Pb₄CdS₃Se₂ (space group I4mm, no. 107), (100) surface, t_film = 8.4 Å
functional: TPSS
electron affinity: 3.32 eV